Computed values

When the (11-20) surface of CsY<sub>2</sub>TlSe<sub>4</sub> in P-6m2 (4.1 Å thick film) is calculated with hybrid DFT (HSE06), the valence band maximum below the vacuum level is 5.7 eV.

When RhCu<sub>8</sub> in I4/mmm is calculated with hybrid DFT (HSE06), the N(E) within ~0.4 eV of E<sub>F</sub> is 0.285 states/eV per atom.

When the (110) surface of HfZr4C5 in I4/mmm (9.3 Å film) is calculated with SG4 (remark: doubtful: it includes the strain energy of another functional's geometry), the surface energy σ is 1.9 J m-2.

When Ge substituting for Si in high-pressure clinoenstatite (magnesium metasilicate) (substitution level 1/12) is calculated with DFT (PBEsol) (remark: doubtful: the cell isn't fully relaxed), the substitutional energy is 3.4 eV.

We ran hybrid DFT (HSE06) on Hf4Zr2AlAs2 in Amm2 and found that its N(E) within ~0.4 eV of E<sub>F</sub> is 0.259 states/eV per atom and its ΔE<sub>mix</sub> vs. P-62m Zr<sub>6</sub>AlAs<sub>2</sub> and P-62m Hf<sub>6</sub>AlAs<sub>2</sub> is 25.92 meV per atom.

We ran DFT (r2SCAN) on the (001) surface of Pd<sub>2</sub>AsTe in P2<sub>1</sub>/c (8.6 Å thick film) and found that its E<sub>vac</sub> − E<sub>F</sub> is 4.8 eV.

When the (101) surface of Ru<sub>4</sub>CuAl<sub>5</sub> in P4/mmm (11.8 Å thick film) is calculated with DFT (PBEsol), the N(E) within ~0.2 eV of E<sub>F</sub> is 0.690 states/eV per atom.

We ran PBEsol+SOC on ScCrS<sub>3</sub> in R-3 and found that its largest atomic spin magnetic moment is 2.829 Bohr magnetons and its largest absolute orbital contribution to an atom's magnetic moment is 0.023 Bohr magnetons.

We ran hybrid DFT (HSE06) on In<sub>3</sub>Ga<sub>5</sub>Al<sub>2</sub>P<sub>6</sub>As<sub>4</sub> in C2 and found that its calculated band-gap energy is 1.8 eV.

We ran DFT (PBEsol) on the (10-10) surface of CoO in P63mc (14.9 Å film) (remark: not the ground state; doubtful) and found that its largest atomic spin magnetic moment is 2.084 Bohr magnetons.

When Tl substituting for In in InNbO<sub>4</sub> (indium niobate) in P2/c (substitution level 1/4) is calculated with MACE-MPA-0 (machine-learned potential), the substitutional energy is 2.5 eV.

When CsRb<sub>3</sub>Br<sub>4</sub>F<sub>4</sub> in Amm2 is calculated with DFT (PBEsol), the mean atomic volume is 27 A^3/atom.

When KTlS in P2<sub>1</sub>/m is calculated with DFT (PBEsol), the ΔH<sub>f</sub> is -0.7 eV atom⁻¹.

We ran HISS+SOC on the (010) surface of orthorhombic-I HfO2 in Pbca (15.0 Å film) and found that its calculated band-gap energy is 6.1 eV. When bulk HfO2 (phase not stated) is measured, the band gap is 5.8 eV (approximate).

When a neutral La vacancy in LaPtBi (lanthanum platinum bismuthide) in P6<sub>3</sub>mc (54-atom simulation cell, with respect to the elemental phases) is calculated with DFT (PBEsol), the E<sub>form</sub> is 3.3 eV.

We ran DFT (r2SCAN) on neutral antisite P on the As sublattice (site 2 of 4) in Ga<sub>6</sub>PAs<sub>4</sub>Sb in Cm (36-site supercell) and found that its mean radial displacement of the defect's first coordination shell (positive outward) is -0.062 Å and its maximum change in position of a host atom is 0.068 Å.